crystal  symmetry  system  functional  remark  result
tetragonal InRbTe2  #140  -  HSE06  -  calculated electronic band gap 1.88 eV
C54 NbSi2  Fddd  -  r2SCAN  -  total magnetic moment per atom 0.00 μ_B/atom
trigonal GaO18Ti36  #156  -  r2SCAN  -  enthalpy of formation -1.94 eV per atom
monoclinic Cl3TaTe  #13  -  r2SCAN  -  total magnetic moment per atom 0.00 μ_B/atom
monoclinic Cl6Li3Lu(001) slab  #5  -  r2SCAN  -  energy of adsorption of CO using the density functional chosen for this attempt -0.32 eV
monoclinic As3KSi8(001) slab  #11  -  r2SCAN  -  molecular H2O adsorption energy (DFT, r2SCAN) -0.81 eV
Li2Mg5Ga4Te12  Pc  -  r2SCAN  -  modulus of rigidity (G) 14 GPa; Young modulus 36 GPa
monoclinic AlFe(102) slab  #11  -  r2SCAN  -  specific surface energy 1.81 J m⁻²
NaAg2Te2  P-3m1  -  r2SCAN  -  atomic volume 27.4 Å3/atom
rhombohedral AuNTaTi  #166  -  r2SCAN  -  total magnetic moment per atom 0.00 μ_B/atom
monoclinic B5GeSi  #14  -  a fit to the RPA's screening (on r2SCAN's bands)  -  range-separation parameter of the model dielectric function 1.37 Å⁻¹
TaCd6Al2  I4/mmm  -  r2SCAN  -  calculated electronic band gap 0.00 eV
monoclinic Cd3Cu8GaGdGe3Se12Te4  #8  -  r2SCAN+rVV10  -  enthalpy of formation -0.45 eV per atom
orthorhombic BiPd2RhTe2  #62  -  PBEsol  -  bulk modulus B_0 120 GPa
LiPbGaF6  P-31c  -  r2SCAN  -  mass density 5.43 g cm⁻³; energy relative to the most stable decomposition products -1 meV per atom; cohesive energy of the solid 4.27 eV per atom
cubic As8Ni9(310) slab  #225  spin-unpolarized  r2SCAN+rVV10  -  electron work function 4.75 eV
hexagonal AgLa3Se7Si  #173  -  r2SCAN+rVV10, without spin-orbit coupling, over all directions  -  average electron effective mass 1.03 m₀
orthorhombic O5TiTl2  #62  -  HSE06  -  calculated minimum direct energy gap 1.83 eV
CaMgHf2O6  R-3  -  r2SCAN  -  calculated electronic band gap 5.63 eV
rhombohedral GdGeIn17S9Se8  #160  -  r2SCAN+rVV10  the magnetic order is undecided  largest site-resolved magnetic moment 6.97 Bohr magnetons; magnetization 0.07 T; energy of the lowest non-ferromagnetic order relative to the ferromagnetic state 0.0 meV per magnetic atom
triclinic Cr2O7Ti2  #2  -  r2SCAN+U  -  atomic volume 10.3 Å3/atom
tetragonal Cu9Ga2IrPt4  #139  -  r2SCAN+rVV10  -  enthalpy of formation -0.21 eV per atom
trigonal BaCdO2  #154  -  HSE06  -  calculated minimum direct energy gap 2.99 eV
trigonal MgO6PdTe  #149  -  NEVPT2  -  E(³T_2) of Ni²⁺ 0.78 eV; Ni²⁺ ³T_1(F) absorption band energy 1.33 eV; Ni²⁺ ³A_2 → ³T_1(P) transition energy 3.03 eV